Crystal; Case; Functional; Remark; ⟨d_NN⟩ around C [Å]; off-site displacement of the carbon atom [Å]; Average first-nearest-neighbor (1NN) distance at the host site prior to substitution [Å]
BAs (F-43m) with C on 6.25% of the B sites (2.3×10²¹ cm⁻³); periodic array of neutral dopants, at the undoped r2SCAN lattice, site symmetry -43m; r²SCAN; not checked against measurements; 2.071; 0.00; 2.072